Calculations on K2ZnO2 (Immm) with PBE yield an average volume per atom of 18.2 Å³ per atom.